First-principles data

Crystal	System	Functional	Remark	Initial-state In 1s core-level shift (CLS) from the mean In binding energy in the defect-free film [eV]	In 1s BE shift (initial state only, same atom, defective minus pristine) [eV]
low-density amorphous InGaZnO₄ (5.53 g/cm³)	In atom (bonded to 6 O; 3.34 Å from the defect) at an O vacancy (charge +2; the missing O was bonded to 2 In and 2 Zn; nearest metals In at 2.0 Å, Zn at 2.5 Å, In at 2.6 Å, Zn at 3.1 Å and Zn at 3.3 Å)	DFT-r2SCAN	not checked against measurements; a learned potential made the glass; includes a lasting rearrangement of the glass; without the cell's charged background, about 0.2 eV higher per unit of positive charge; with the core hole its sign may differ	-0.19	0.20